Simulation summary

[HSE06+D3(BJ)] Sn2SiS2Se4 (P3m1): electron band mass = 0.48 mₑ
[DFT-r2SCAN] Ga₅AlP₄Sb₂ (Pmm2) (remark: doubtful): electron band mass = 0.17 mₑ
[r2SCAN-L] Al4SnSiS2 (I-4): electron band mass = 0.38 mₑ
[TASK] NaCuS (P63/mmc): electron band mass = 0.23 mₑ